{"formula": "Sc0.5Ti0.5N", "sg": "Fm-3m", "case": "random alloy", "xc": "r²SCAN", "remark": "Its Ti was calculated without spin, though such an ion may have a moment. In our three tests the state with spin was the lower, so these values may be a wrong state's", "mean nearest-neighbor Sc–N bond distance [Å]": 2.20, "mean nearest-neighbor Ti–N bond distance [Å]": 2.15}
{"formula": "Sn0.857W0.143S2", "sg": "P-3m1, trigonal", "case": "configurationally random alloy", "xc": "r²SCAN+rVV10", "mean nearest-neighbor Sn–S bond distance [Å]": 2.58, "mean nearest-neighbor W–S bond distance [Å]": 2.45}